First-principles data

Q: What does one-shot HSE06 on r²SCAN+rVV10 orbitals and geometries give for an isolated slab with 6 metal-atom layers built from bulk P21/c HfO2 in the (-111) orientation (yttrium doping in the outermost cation plane, 2 Y in place of Hf plus 1 O vacancy per 44 Å², bare surfaces) (remark: not checked against measurements; the k-mesh can miss a band edge)?
A: The ionisation energy at the face closer to the dopants is 6.46 eV, the ionization energy at the surface far from the dopants is 7.60 eV, the χ (dopant-side surface) is 1.41 eV, the electron affinity of the far surface is 2.54 eV and the computed energy band gap (counting any surface states) is 5.05 eV.

Task: estimate the r²SCAN+rVV10 result for a freestanding AlN thin film with (11-20) orientation and 10 cation layers derived from the wurtzite structure (P63mc) (H2O coverage of 4 per 27 Å² on each side) (remark: not checked against measurements; some molecules are loosely bound and turn easily; sensitive to the arrangement of H; the k-mesh can miss a band edge).
Answer: mean ionization potential (IP) of the top and bottom surfaces 6.03 eV and mean electron affinity of the two faces 1.04 eV

Q: What does one-shot HSE06 on r²SCAN+rVV10 orbitals and geometries give for a free-standing (100) film of 6 cation layers cut from polar orthorhombic (Pca21) Hf0.5Zr0.5O2 (polar axis c, Hf and Zr in alternate planes, 1×2 cell, bare, doped with 1 Ba for Hf and 1 O vacancy per 51 Å² cell, dopants in the outermost cation layer at the face with the lower vacuum level before doping) (remark: not checked against measurements; the k-mesh can miss a band edge)?
A: The ionization potential, face with the higher vacuum level before doping is 8.36 eV, the IE at the face with the lower vacuum level in the undoped film is 6.32 eV, the E_A at the face with the higher vacuum level prior to doping is 3.87 eV, the χ, face with the lower vacuum level pre-doping is 1.83 eV and the computed energy band gap (counting any surface states) is 4.49 eV.

Task: estimate the one-shot HSE06 on r²SCAN+rVV10 orbitals and geometries result for a free-standing fluorite (Fm-3m) CeO2(111) slab with 6 cation layers (1x2 cell, bare film, Zr-doped at 1 Ce sites, cell area 102 Å², dopants at the surface cation sites) (remark: not checked against measurements; the k-mesh can miss a band edge).
Answer: ionisation energy at the face closer to the dopants 7.08 eV and ionization energy at the surface far from the dopants 7.05 eV

Q: What does one-shot HSE06 on r²SCAN+rVV10 orbitals and geometries give for a free-standing (001) film of 6 cation layers cut from polar orthorhombic (Pca21) ZrO2 (polar axis c, 1×2 cell, with 2 × (OH⁻ added on the positive face and H⁺ added on the negative face), doped with 1 La for Zr and 1 F for O per 53 Å² cell, dopants in the outermost cation layer at the polarization's positive face) (remark: not checked against measurements; sensitive to the arrangement of H; the k-mesh can miss a band edge)?
A: The ionisation energy E_I on the P+ side is 7.54 eV, the ionisation potential at the negatively polarised face is 6.49 eV, the electron affinity E_vac − E_C on the side with positive bound polarization charge is 2.35 eV, the P− surface electron affinity is 1.30 eV and the computed energy band gap (counting any surface states) is 5.19 eV.

Q: What does HSE06 on r²SCAN+rVV10 geometries give for a vacuum-separated ZrO2 (010) slab containing 6 cation planes and constructed from the nonpolar orthorhombic structure (space group Pbcn) (Miller indices referred to a 5.0 × 5.6 × 5.2 Å cell, clean surface) (remark: not checked against measurements; the Pbcn crystal isn't quite a minimum; it may have no barrier to the lower form; only metastable; the k-mesh can miss a band edge)?
A: The mean ionization potential (IP) of the top and bottom surfaces is 5.22 eV, the mean electron affinity of the two faces is 1.24 eV and the computed energy band gap (counting any surface states) is 3.98 eV.

Task: estimate the r²SCAN+rVV10 result for a freestanding (101)-oriented tetragonal ZrO2 (P42/nmc) thin film with a thickness of 6 cation layers (hkl for a 3.6 × 3.6 × 5.2 Å cell, adsorbate-free, 2 Zr → Sm substitution + 1 O vacancy per 45 Å² cell, Sm in cation layer 1 from the surface) (remark: not checked against measurements; the k-mesh can miss a band edge; 4f levels left out).
Answer: ionisation energy at the face closer to the dopants 6.50 eV, ionization energy at the surface far from the dopants 7.09 eV, χ (dopant-side surface) 2.28 eV, electron affinity of the far surface 2.87 eV and computed energy band gap (counting any surface states) 4.22 eV

Q: What does HSE06 on r²SCAN+rVV10 geometries give for a free-standing (100) film of 6 cation layers cut from cubic (fluorite, Fm-3m) CeO2 (with 1 × (O replaced by NH) on each face per 29 Å² cell) (remark: this method missed its lab check; sensitive to the arrangement of H; the k-mesh can miss a band edge)?
A: The ionization energy from the bulk VBM averaged over both surfaces is 7.63 eV.

Task: estimate the r²SCAN+rVV10 result for a free-standing (-201) film of 6 cation layers cut from θ (C2/m) Al2O3 (indexed on a 11.8 × 2.9 × 5.6 Å cell, 2×1 cell, with 2 H2O taken up on each face per 41 Å² cell) (remark: not checked against measurements; sensitive to the arrangement of H; the k-mesh can miss a band edge).
Answer: mean ionization potential (IP) of the top and bottom surfaces 7.39 eV, mean electron affinity of the two faces 2.54 eV and computed energy band gap (counting any surface states) 4.86 eV

Q: What does r²SCAN+rVV10 give for a slab model of the orthorhombic Pca21 HfO2 (110) surface (free-standing, 8 cation layers) (polar axis along c, each face with 1 extra O in peroxide form per 36 Å² surface cell) (remark: not checked against measurements; the k-mesh can miss a band edge)?
A: The mean ionization potential (IP) of the top and bottom surfaces is 6.33 eV, the mean electron affinity of the two faces is 3.05 eV and the computed energy band gap (counting any surface states) is 3.28 eV.

Q: What does r²SCAN+rVV10 give for a freestanding ZnO thin film with (0001) orientation and 7 cation layers derived from the wurtzite structure (P63mc) (2×2 cell, with 2 × (OH⁻ added on the positive face and H⁺ added on the negative face), doped with 2 N for O and 1 O vacancy per 36 Å² cell, dopants in the outermost cation layer at the polarization's negative face) (remark: not checked against measurements; sensitive to the arrangement of H; the k-mesh can miss a band edge)?
A: The ionisation energy E_I on the P+ side is 3.71 eV, the ionisation potential at the negatively polarised face is 4.52 eV, the electron affinity E_vac − E_C on the side with positive bound polarization charge is 3.25 eV, the P− surface electron affinity is 4.07 eV and the computed energy band gap (counting any surface states) is 0.46 eV.

Task: estimate the r²SCAN+rVV10 result for a free-standing (110) film of 6 cation layers cut from rutile (P42/mnm) TiO2 (2×1 cell, bare, doped with 1 Mg for Ti and 1 O vacancy per 38 Å² cell, dopants in the outermost cation layer) (remark: not checked against measurements; the k-mesh can miss a band edge).
Answer: ionisation energy at the face closer to the dopants 6.94 eV, ionization energy at the surface far from the dopants 7.52 eV, χ (dopant-side surface) 4.74 eV, electron affinity of the far surface 5.32 eV and computed energy band gap (counting any surface states) 2.20 eV

Q: What does one-shot HSE06 on r²SCAN+rVV10 orbitals and geometries give for an isolated slab with 6 metal-atom layers built from bulk P21/c HfO2 in the (001) orientation (2×1 in-plane supercell, bare slab, 1 Mg replacing Hf plus 1 O vacancy in a 53 Å² cell, dopants in the film's middle layers) (remark: not checked against measurements; the k-mesh can miss a band edge)?
A: The ionization potential (IP) at the face with the higher vacuum level is 8.18 eV, the lower of the two faces' vacuum levels minus the valence band edge energy is 7.56 eV, the depth of the conduction band minimum below the higher of the two surface vacuum levels is 3.42 eV, the EA (lower-vacuum-level face) is 2.80 eV and the computed energy band gap (counting any surface states) is 4.76 eV.

Q: What does r²SCAN+rVV10 give for a slab model of the orthorhombic Pca21 Hf0.5Zr0.5O2 (101) surface (free-standing, 16 cation layers) (P ∥ c, alternating Hf/Zr planes, unpassivated) (remark: the same calculation in HSE06 missed its lab check; it may have no barrier to the lower form; only metastable; the k-mesh can miss a band edge)?
A: The E_vac − E_VBM(bulk) at the positive polar surface is 4.37 eV and the ionization energy from the bulk VBM at the negative polar surface is 8.37 eV.

Task: estimate the one-shot HSE06 on r²SCAN+rVV10 orbitals and geometries result for a freestanding (110)-oriented rutile TiO2 (P42/mnm) film 6 cation layers thick (bare 2×1 supercell of 38 Å² with 2 Nd substituting for Ti and 1 O vacancy, dopants in cation layer 2 from the surface) (remark: not checked against measurements; the k-mesh can miss a band edge; 4f levels left out).
Answer: ionisation energy at the face closer to the dopants 8.49 eV and ionization energy at the surface far from the dopants 8.32 eV

Q: What does r²SCAN+rVV10 give for an isolated slab with 6 metal-atom layers built from bulk P21/c ZrO2 in the (-111) orientation (clean surfaces, 1 Ca substituting for Zr and 1 O vacancy per 44 Å² cell, dopants in the central layers) (remark: not checked against measurements; the k-mesh can miss a band edge)?
A: The ionization potential (IP) at the face with the higher vacuum level is 6.86 eV, the lower of the two faces' vacuum levels minus the valence band edge energy is 6.77 eV, the depth of the conduction band minimum below the higher of the two surface vacuum levels is 3.35 eV, the EA (lower-vacuum-level face) is 3.26 eV and the computed energy band gap (counting any surface states) is 3.51 eV.

Task: estimate the one-shot HSE06 on r²SCAN+rVV10 orbitals and geometries result for a free-standing (010)-cut slab of Pbca TiO2 (brookite) containing 6 layers of metal atoms (hkl in the 9.2 × 5.4 × 5.1 Å cell setting, 2 H2O/47 Å² adsorbed on each face) (remark: this method missed its lab check; sensitive to the arrangement of H; the k-mesh can miss a band edge).
Answer: ionization energy from the bulk VBM averaged over both surfaces 7.80 eV

Q: What does one-shot HSE06 on r²SCAN+rVV10 orbitals and geometries give for an isolated slab with 6 metal-atom layers built from bulk P21/c HfO2 in the (111) orientation (aluminum doping in the outermost cation plane, 2 Al in place of Hf plus 1 O vacancy per 49 Å², bare surfaces) (remark: not checked against measurements; the k-mesh can miss a band edge)?
A: The ionisation energy at the face closer to the dopants is 8.09 eV, the ionization energy at the surface far from the dopants is 7.85 eV, the χ (dopant-side surface) is 2.45 eV, the electron affinity of the far surface is 2.20 eV and the computed energy band gap (counting any surface states) is 5.64 eV.

Q: What does one-shot HSE06 on r²SCAN+rVV10 orbitals and geometries give for a free-standing (101) film of 6 cation layers cut from rutile (P42/mnm) GeO2 (2×1 cell, with 2 HF taken up on each face per 46 Å² cell) (remark: not checked against measurements; sensitive to the arrangement of H; the k-mesh can miss a band edge)?
A: The mean ionization potential (IP) of the top and bottom surfaces is 9.06 eV, the mean electron affinity of the two faces is 5.44 eV and the computed energy band gap (counting any surface states) is 3.62 eV.

Q: What does r²SCAN+rVV10 give for a slab model of the orthorhombic Pca21 ZrO2 (001) surface (free-standing, 6 cation layers) (polar axis along c, 1×2 cell of 53 Å² with 2 Y on Zr sites in the middle layers, 1 O vacancy, and 2 each of OH⁻ added on the positive face and H⁺ on the negative face) (remark: not checked against measurements; the doped film is only metastable; sensitive to the arrangement of H; the k-mesh can miss a band edge)?
A: The ionisation energy E_I on the P+ side is 6.57 eV, the ionisation potential at the negatively polarised face is 7.05 eV, the electron affinity E_vac − E_C on the side with positive bound polarization charge is 2.58 eV, the P− surface electron affinity is 3.06 eV and the computed energy band gap (counting any surface states) is 3.99 eV.

Task: estimate the r²SCAN+rVV10 result for a freestanding anatase (I41/amd) TiO2 (101) slab with 6 cation layers (bare 2×1 supercell of 39 Å² with 2 Ga substituting for Ti and 1 O vacancy, dopants in cation layer 2 from the surface) (remark: not checked against measurements; the k-mesh can miss a band edge).
Answer: ionisation energy at the face closer to the dopants 7.64 eV, ionization energy at the surface far from the dopants 7.73 eV, χ (dopant-side surface) 4.92 eV, electron affinity of the far surface 5.00 eV and computed energy band gap (counting any surface states) 2.72 eV

Q: What does one-shot HSE06 on r²SCAN+rVV10 orbitals and geometries give for an isolated slab with 6 metal-atom layers built from bulk P21/c ZrO2 in the (001) orientation (2×1 cell, bare, 1 Ti_Zr per 54 Å² cell, dopants in the second cation layer) (remark: not checked against measurements; the k-mesh can miss a band edge)?
A: The ionisation energy at the face closer to the dopants is 8.87 eV, the ionization energy at the surface far from the dopants is 8.84 eV, the χ (dopant-side surface) is 3.66 eV, the electron affinity of the far surface is 3.63 eV and the computed energy band gap (counting any surface states) is 5.21 eV.

Task: estimate the one-shot HSE06 on r²SCAN+rVV10 orbitals and geometries result for an isolated slab with 6 metal-atom layers built from bulk P21/c ZrO2 in the (-111) orientation (2 H2O adsorbed per face, 2 Al for Zr and 1 O vacancy per 44 Å² cell, dopants in the second cation layer) (remark: not checked against measurements; sensitive to the arrangement of H; the k-mesh can miss a band edge).
Answer: ionisation energy at the face closer to the dopants 6.92 eV, ionization energy at the surface far from the dopants 7.24 eV, χ (dopant-side surface) 1.52 eV, electron affinity of the far surface 1.84 eV and computed energy band gap (counting any surface states) 5.40 eV

Task: estimate the one-shot HSE06 on r²SCAN+rVV10 orbitals and geometries result for a free-standing (100) film of 6 cation layers cut from polar orthorhombic (Pca21) HfO2 (polar axis c, 1×2 cell, bare, doped with 1 Ca for Hf and 1 O vacancy per 51 Å² cell, dopants in the second cation layer) (remark: not checked against measurements; includes a move of the O vacancy to the surface; the k-mesh can miss a band edge).
Answer: ionisation energy at the face closer to the dopants 8.29 eV, ionization energy at the surface far from the dopants 8.45 eV, χ (dopant-side surface) 2.73 eV, electron affinity of the far surface 2.89 eV and computed energy band gap (counting any surface states) 5.56 eV

Q: What does r²SCAN+rVV10 give for a freestanding anatase (I41/amd) TiO2 (101) slab with 6 cation layers (2×1 cell, bare, 1 Hf_Ti per 39 Å² cell, dopants in the second cation layer) (remark: not checked against measurements; the k-mesh can miss a band edge)?
A: The ionisation energy at the face closer to the dopants is 7.78 eV, the ionization energy at the surface far from the dopants is 7.69 eV, the χ (dopant-side surface) is 5.14 eV, the electron affinity of the far surface is 5.04 eV and the computed energy band gap (counting any surface states) is 2.64 eV.

Q: What does r²SCAN+rVV10 give for a freestanding anatase (I41/amd) TiO2 (101) slab with 6 cation layers (2×1 in-plane supercell, bare slab, 1 Ba replacing Ti plus 1 O vacancy in a 39 Å² cell, dopants in the film's middle layers) (remark: not checked against measurements; the k-mesh can miss a band edge)?
A: The ionization potential (IP) at the face with the higher vacuum level is 7.73 eV, the lower of the two faces' vacuum levels minus the valence band edge energy is 7.31 eV, the depth of the conduction band minimum below the higher of the two surface vacuum levels is 5.34 eV, the EA (lower-vacuum-level face) is 4.92 eV and the computed energy band gap (counting any surface states) is 2.39 eV.

Task: estimate the r²SCAN+rVV10 result for a free-standing (001) film of 6 cation layers cut from monoclinic (P21/c) ZrO2 (2×1 cell, bare, doped with 2 In for Zr and 1 O vacancy per 54 Å² cell, dopants in the outermost cation layer) (remark: not checked against measurements; the k-mesh can miss a band edge).
Answer: ionisation energy at the face closer to the dopants 7.50 eV, ionization energy at the surface far from the dopants 8.04 eV, χ (dopant-side surface) 4.24 eV, electron affinity of the far surface 4.79 eV and computed energy band gap (counting any surface states) 3.26 eV

Q: What does one-shot HSE06 on r²SCAN+rVV10 orbitals and geometries give for a free-standing (110) film of 10 cation layers cut from rock salt (Fm-3m) GaN (2×2 cell, with 5 H2O taken up on each face per 50 Å² cell) (remark: this method missed its lab check; sensitive to the arrangement of H; the k-mesh can miss a band edge)?
A: The ionization energy from the bulk VBM averaged over both surfaces is 3.97 eV.

Task: estimate the r²SCAN+rVV10 result for a freestanding anatase (I41/amd) TiO2 (101) slab with 6 cation layers (2×1 in-plane supercell, bare slab, 2 Al replacing Ti plus 1 O vacancy in a 39 Å² cell, dopants in the film's middle layers) (remark: not checked against measurements; the k-mesh can miss a band edge).
Answer: ionization potential (IP) at the face with the higher vacuum level 7.79 eV, lower of the two faces' vacuum levels minus the valence band edge energy 7.63 eV, depth of the conduction band minimum below the higher of the two surface vacuum levels 5.07 eV, EA (lower-vacuum-level face) 4.91 eV and computed energy band gap (counting any surface states) 2.72 eV

Q: What does one-shot HSE06 on r²SCAN+rVV10 orbitals and geometries give for a freestanding anatase (I41/amd) TiO2 (101) slab with 6 cation layers (p(2×1), clean surfaces, 1 Y on Ti sites plus 1 H interstitial per 39 Å², dopants one cation layer below the surface) (remark: not checked against measurements; the k-mesh can miss a band edge)?
A: The ionisation energy at the face closer to the dopants is 8.15 eV and the ionization energy at the surface far from the dopants is 8.38 eV.

Q: What does one-shot HSE06 on r²SCAN+rVV10 orbitals and geometries give for a free-standing (001) film of 6 cation layers cut from monoclinic (P21/c) ZrO2 (2×1 cell, bare, doped with 1 Zn for Zr and 1 O vacancy per 54 Å² cell, dopants in the middle layers) (remark: not checked against measurements; the doped film is only metastable; the k-mesh can miss a band edge)?
A: The ionization potential (IP) at the face with the higher vacuum level is 8.87 eV, the lower of the two faces' vacuum levels minus the valence band edge energy is 8.64 eV, the depth of the conduction band minimum below the higher of the two surface vacuum levels is 3.69 eV, the EA (lower-vacuum-level face) is 3.47 eV and the computed energy band gap (counting any surface states) is 5.17 eV.

Task: estimate the r²SCAN+rVV10 result for a free-standing (101) film of 6 cation layers cut from tetragonal (P42/nmc) Hf0.5Zr0.5O2 (indexed on a 3.6 × 3.6 × 5.2 Å cell, Hf and Zr in alternate planes, bare, doped with 1 La for Hf and 1 F for O per 45 Å² cell, dopants in the outermost cation layer) (remark: not checked against measurements; the doped film is only metastable; the k-mesh can miss a band edge).
Answer: ionisation energy at the face closer to the dopants 6.67 eV, ionization energy at the surface far from the dopants 7.15 eV, χ (dopant-side surface) 2.33 eV, electron affinity of the far surface 2.81 eV and computed energy band gap (counting any surface states) 4.34 eV